Nb$_3$HfO$_6$ [R$\bar{3}$, No. 148], (11$\bar{2}$0)-oriented surface, O termination above O (out of NbO$_2$), NbO (out of NbO$_2$) and NbO, from the bulk band edges / DFT (r2SCAN) / electron affinity 3.92 eV
Ag$_2$AsPSe$_4$ [P1, No. 1], (1$\bar{1}$0)-oriented surface, Se termination above As, Se and Ag, from the bulk band edges / r²SCAN+rVV10 / electron affinity 4.00 eV
copper(II) chromite [I4$_1$/amd, No. 141], (101)-oriented surface, half a layer of Cr termination above Cu, from the bulk band edges / DFT (r2SCAN) / electron affinity 3.81 eV
Zn$_2$CaF$_6$ [P$\bar{3}$1m, No. 162], (10$\bar{1}$0)-oriented surface, half a layer of CaF$_2$ termination above Zn, from the bulk band edges / DFT (r2SCAN) / electron affinity 2.62 eV
InCrO4F [C2/m], (11-1) surface, ending in O (out of CrO) over Cr (out of CrO) and 2 O, from the bulk band edges / DFT (r2SCAN) / electron affinity 6.47 eV
Sr2VN3 [C2/c], (021) surface, ending in Sr over N, Sr (out of SrN), N (out of SrN), V, N and SrN, from the bulk band edges / hybrid DFT (HSE06) / electron affinity 0.43 eV
neodymium sesquitelluride [Pnma, No. 62], (101)-oriented surface, Te termination above Te and Te, from the bulk band edges / r²SCAN+rVV10 (remark: 4f levels left out) / electron affinity 5.24 eV
ZnBa$_2$S$_3$ [Pnma, No. 62], (101)-oriented surface, Ba termination above 2 S and BaS, from the bulk band edges / r²SCAN+rVV10 / electron affinity 1.16 eV
RuFeO$_4$ [P2$_1$/c, No. 14], (001)-oriented surface, 2 O termination above FeRu, from the bulk band edges / DFT (r2SCAN) / electron affinity 5.82 eV
Cu3VTeS3 [R3m], (10-11) surface, ending in half a plane of Cu over 2 S, from the bulk band edges / DFT (r2SCAN) / electron affinity 3.54 eV
LaP$_7$ [P2$_1$/c, No. 14], (011)-oriented surface, half a layer of P termination above 2 P and LaP$_2$, from the bulk band edges / hybrid DFT (HSE06) / electron affinity 4.27 eV
Mg2HgCdSe4 [I-42m], (001) surface, ending in Cd (out of HgCd) over 2 Se, from the bulk band edges / r²SCAN+rVV10 / electron affinity 4.48 eV